First-principles data

HSE06 + SOC run on S_Si at the a-Ti0.50Si0.50/Si contact (sample 14, plane 2, site 2, neighbours: 2 Ti, 3 Si) finished: segregation energy from the bulk = -2.53 eV, shift of the electron barrier = 0.440 eV
HSE06 + SOC run on As-doped a-Ni0.50Si0.50/Si contact (sample 3, dopant on Si site 1 in plane 1, with 4 Si neighbors) finished: segregation energy from the bulk = -1.11 eV, shift of the electron barrier = -0.426 eV
r2SCAN (VASP, on a learned potential's structure, cutoff ev: 450, mesh ang: 32, semicore: True) run on Ru (10-13) GB (form 2) + tight-site vacancy finished: segregation energy per defect = -1.38 eV, boundary energy = 2.158 J/m²
r²SCAN run on a Σ5(210) grain boundary in Cu with its roomy atom taken out and S for its tight atom finished: excess volume = 1.37 Å, specific resistance = 0.852 fΩ m²
r2SCAN (our DFT code, unrelaxed, k points: 4) run on B for Si in plane 3 (site 2, with 4 Si as neighbours) at a contact of amorphous Ti0.50Si0.50 on Si, sample 26 finished: segregation energy from the bulk = -0.96 eV, shift of the electron barrier = 0.290 eV
HSE run on Si migration along the O-Si⁴⁺-O path at the Si(110)/SiO2 interface (model B, around site 8, Si-O-Si angles 129° and 139°) finished: formation energy relative to the atom in crystalline Si = 4.16 eV
r2SCAN (our DFT code, on a learned potential's structure, mesh ang: 24) run on a Σ13(134) grain boundary in Ir with C in hole 3 and O for its roomy atom and N for its tight atom finished: segregation energy per defect = -0.62 eV, boundary energy = 1.10 J/m²
r2SCAN (CP2K, on a learned potential's structure, mesh ang: 28, transmission mesh ang: 130) run on O-doped Cu Σ11(332) GB (interstitial site 2) finished: specific resistance = 0.466 fΩ m²
r²SCAN run on Se-doped a-Ti0.50(Si,Ge)0.50/Si0.5Ge0.5 contact sample 13 (dopant on Si site 2, plane 4, coordination: 2 Ge + 2 Si) finished: volume added by the dopant = 7.63 Å³, energy left once the dopant is taken out = 0.00056 eV, volume change left once the dopant is taken out, in size = 0.16 Å³
r2SCAN (VASP, relaxed, k points: 3) run on phosphorus atom replacing silicon at film site 8, with 4 titanium and 5 silicon neighbours, in wide sample 4 of an amorphous Ti0.50Si0.50 contact to silicon finished: segregation energy from the bulk = -0.62 eV, shift of the electron barrier = 0.024 eV, volume added by the dopant = 4.54 Å³
r2SCAN (VASP, unrelaxed) run on Al-doped a-Ti0.50(Si,Ge)0.50/Si0.5Ge0.5 contact stack (wide sample 3, dopant occupying Ge site 17 in the film, next to 5 Ti, 1 Ge and 3 Si) finished: segregation energy from the bulk = -0.37 eV, shift of the electron barrier = 0.007 eV
the mean of r2SCAN and BEEF-vdW run on -4% strained Al/Al/Ag(111) slab with adsorbed O atoms finished: O adsorption energy at 1/4 ML = -4.64 eV, change in work function at 1/4 ML = 0.10 eV, energy of swapping the top two layers under oxygen = 0.00 eV/atom
HSE06 + SOC run on amorphous Ti0.50(Si,Ge)0.50 contact to Si0.5Ge0.5 with Ge replaced by C at film site 3 (neighbouring atoms 4 Ti and 3 Si, wide sample 3) finished: segregation energy from the bulk = -0.6 eV, shift of the electron barrier = -0.048 eV
ωB97M-V (PySCF, basis: jun-cc-pV(Q+d)Z) run on isolated H3Si–OCH3 molecule finished: Si-O bond energy = 4.708 eV
kinetic Monte Carlo on the mean of r2SCAN and BEEF-vdW run on O-covered Zr(0001) prepared by dosing 31 L of O2 at 400 K (remark: a bulk oxide is more stable) finished: oxygen coverage = 0.83 ML
r²SCAN run on Σ5(210) GB of Ir with the loose-site Ir atom replaced by Cl finished: segregation energy per defect = -2.27 eV, boundary energy = -0.57 J/m², excess volume = 1.73 Å, specific resistance = 0.802 fΩ m²
CCSD(T) at the basis limit run on insertion GaF + H3Si–OH → H3Si–GaF–OH finished: binding energy of the complex = 30.67 kJ/mol, insertion barrier = 139.30 kJ/mol, reaction energy = 25.55 kJ/mol
CCSD(T) at the basis limit run on the insertion of SiF2 into H3Si-PH2 finished: binding energy of the complex = 12.95 kJ/mol, insertion barrier = 85.64 kJ/mol, reaction energy = -127.39 kJ/mol
PET-MAD (a learned potential) run on oxygen chemisorbed on a one-atom-thick nickel overlayer on the (111) face of palladium at -1.5 percent strain finished: O adsorption energy at 1/4 ML = -4.39 eV, O adsorption energy from 1/4 to 1/2 ML = -3.77 eV, O adsorption energy from 1/2 to 1 ML = -2.40 eV, upright O vibration at 1/4 ML = 430 cm⁻¹
r²SCAN run on Sb_Si at the a-Ti0.50Si0.50/Si contact (sample 11, plane 1, site 1, neighbours: 3 Ti, 3 Si) finished: volume added by the dopant = 6.04 Å³, energy left once the dopant is taken out = 0.00043 eV, volume change left once the dopant is taken out, in size = 0.038 Å³
HSE06 (VASP, on relaxed structures, arrangements: 3, force limit: 0.1, test path: True) run on P hopping along O-Si⁴⁺-O in amorphous SiO2, model A (around 79: Si-O-Si 137° and 138°) finished: migration barrier = 1.28 eV
r2SCAN (VASP, relaxed, k points: 4, spin orbit: False) run on Sb for Si in plane 3 (site 1, with 4 Si as neighbours) at a contact of amorphous Ni0.50Si0.50 on Si, sample 3 finished: segregation energy from the bulk = -0.58 eV, shift of the electron barrier = -0.801 eV, volume added by the dopant = 7.48 Å³
HSE run on O hopping along NH(for O)-Ge(for Si⁴⁺)-CH2(for O) in amorphous SiO2, model A (around 1: Si-O-Si 119° and 138°) at -2.1% strain finished: migration barrier = 2.17 eV
HSE06 (our DFT code, on a learned potential's structure, coarse mesh) run on Ru(10-11) GB with O_i at site 1 and O_i at site 2 finished: segregation energy per defect = -1.80 eV, boundary energy = -3.81 J/m²